Computed values

Calculations on LuNi(210) surface [No. 62] (ISPIN = 1) with r²SCAN yield a surface formation energy of 1.37 J m-2.
Calculations on Cu6Zn7Al4Se16 [P1] with r²SCAN yield a cell volume per atom of 21.7 A^3/atom.
Calculations on ScVO4 [C2/c] with r²SCAN+rVV10 yield an E_f of -3.17 eV per atom.
Calculations on IrCu3 [No. 62] with r²SCAN yield an E_f of 0.03 eV per atom.
With r²SCAN, we obtain for Cu2CdSiTe4 [No. 31] a cell volume per atom of 28.0 A^3/atom.
With r²SCAN, we obtain for Li2HfAl [F-43m] a shear modulus of elasticity of 32 GPa and a Young's modulus of elasticity of 80 GPa.
With r²SCAN+rVV10, we obtain for Ba2Ag4Se5 [No. 12] an E_f of -0.97 eV per atom.
Calculations on Sr2LaAlO5 [No. 46] with r²SCAN yield a bulk modulus B_0 of 108 GPa.
With r²SCAN, we obtain for Fe6Sn2B [No. 189] a net magnetic moment μ of 1.57 μB per atom.
Calculations on Mo3Ru [No. 223] with r²SCAN yield a net magnetic moment μ of 0.00 μB per atom.
With r²SCAN, we obtain for tetragonal zircon BiVO4 [No. 141] a computed E_g of 2.86 eV.
Calculations on Li2BiTaO6 [No. 146] with r²SCAN+rVV10 yield an E_f of -2.18 eV per atom.
With r²SCAN, we obtain for Ca7MgCd2O10 [Cm] a cell volume per atom of 13.2 A^3/atom.
With r²SCAN, we obtain for MgTa2O6 [No. 60] a shear modulus of elasticity of 84 GPa and a Young's modulus of elasticity of 213 GPa.
Calculations on ZrTe(0001) surface [No. 166] with r²SCAN yield a workfunction of 5.07 eV.
With r²SCAN+rVV10, we obtain for Th3Mg4Sn2As8 [No. 166] a density of 6.55 g/cc, an E_coh of 4.29 eV per atom and a N(E_F) of 0.096 per eV per atom.
Calculations on LiTi2N3 [Immm] with PBEsol yield a net magnetic moment μ of 0.00 μB per atom.
Calculations on Ba12Sr4Ca7BeMo8O48 [No. 8] with HSE06 yield a net magnetic moment μ of 0.00 μB per atom.
Calculations on Li2CuAl(111) surface [No. 47] with PBEsol yield a surface formation energy of 0.80 J m-2.
Calculations on MgGaON [Pca21] with HSE06 yield a computed E_g of 3.43 eV.
Calculations on SrHf2ZrN4(01-15) surface [No. 166] with r²SCAN yield a surface formation energy of 1.48 J m-2.
With r²SCAN+rVV10, we obtain for the (001) surface of Hg3ZnSe4 [I-42m] a surface formation energy of 0.29 J m-2.
Calculations on BaMg4Ga(001) surface [No. 51] with r²SCAN yield a workfunction of 2.24 eV.
With r²SCAN+rVV10, we obtain for Cd2GeI4Cl2 [No. 164] a shear modulus of elasticity of 10 GPa and a Young's modulus of elasticity of 26 GPa.